We ran HSE06 on IrPtNiSi3 (Pmm2) (remark: doubtful: it includes the strain energy of another functional's geometry) and found that its E$_{form}$ is -0.4 eV/atom.

When AuCuS (Cmcm) is calculated with MACE-MPA-0 (machine-learned potential), the E$_{form}$ is -0.1 eV/atom.

When CoTi$_{7}$ (Pm$\bar{3}$) is calculated with r2SCAN, the E$_{form}$ is 0.1 eV/atom.

When HgBa$_{5}$ (C2/m) is calculated with PBEsol, the E$_{form}$ is -0.2 eV/atom.

When Ga$_{5}$Co$_{4}$Mn (P4/mmm) is calculated with optPBE-vdW (remark: doubtful: it includes the strain energy of another functional's geometry), the E$_{form}$ is -0.2 eV/atom.

When Ti$_{3}$Nb$_{2}$Si$_{4}$ (P2$_{1}$/c) is calculated with PET-OMAD-S (machine-learned potential), the E$_{form}$ is -0.8 eV/atom.

We ran BEEF-vdW on Au2AgSn (R3m) and found that its E$_{form}$ is 0.0 eV/atom.

When Hf4Ru3Zn (P4/mmm) is calculated with mBEEF (remark: doubtful: it includes the strain energy of another functional's geometry), the E$_{form}$ is -0.7 eV/atom.

We ran r2SCAN+D3(BJ) on C$_{12}$H$_{14}$N$_{4}$O$_{6}$Hg (P$\bar{1}$) and found that its E$_{form}$ is -0.4 eV/atom.

We ran PBEsol on Sc$_{3}$C (R$\bar{3}$c) and found that its E$_{form}$ is -0.3 eV/atom.

When C$_{14}$H$_{8}$S$_{2}$ (P2$_{1}$/c) is calculated with LDA, the E$_{form}$ is 0.0 eV/atom.

When C22H12Se4 (P-1) is calculated with HSE06+D3(BJ), the E$_{form}$ is 0.1 eV/atom.

We ran r2SCAN on Sn$_{3}$Pb$_{3}$S$_{2}$Te$_{4}$ (P4mm) and found that its E$_{form}$ is -0.4 eV/atom.

When ReSnS$_{3}$Se (C2/m) is calculated with LDA (remark: doubtful: it includes the strain energy of another functional's geometry), the E$_{form}$ is -0.3 eV/atom.

When SnPb$_{4}$STe$_{4}$ (I4mm) is calculated with PET-OMat-S (machine-learned potential), the E$_{form}$ is -0.4 eV/atom.

We ran PET-OMAD-S (machine-learned potential) on Mo$_{2}$P (I4/mcm) and found that its E$_{form}$ is -0.5 eV/atom.